First-principles data

We ran hybrid DFT (HSE06) on ZrTi₂Te₄ (#12) and found that its calculated bandgap energy is 0.0 eV.